DFT results

| Crystal | Symmetry | Functional | Calculated minimum direct energy gap [eV] | Hole effective mass (harmonic mean over directions) [m_0] |
|---|---|---|---|---|
| ordered Ga0.6In0.4As0.8Sb0.2 | Cm | HSE06 hybrid DFT | 0.627 | 0.089 |